Simulation summary

bromellite (BeO), F-for-O substitution (F_O), total magnetization (μB): 1 for q = 0, 0 for q = -1 | HISS (remark: one charge is never the lowest (negative U); this method missed its lab check) | charge-state transition level (0/−1) referenced to the VBM: 8.19 eV | charge-state transition level (0/−1) under the CBM: 2.65 eV
F substituting for S in an isolated 2H-WS2 monolayer biaxially compressed by 2% | dielectric-dependent range-separated hybrid r2SCAN (remark: such values missed their lab check) | charge-state transition level (+1/0) referenced to the VBM: 1.56 eV | charge-state transition level (+1/0) under the CBM: 1.56 eV | vacuum-aligned ε(+1/0): -4.80 eV | charge-state transition level (0/−1) referenced to the VBM: 2.47 eV | charge-state transition level (0/−1) under the CBM: 0.65 eV | vacuum-aligned ε(0/-1): -3.89 eV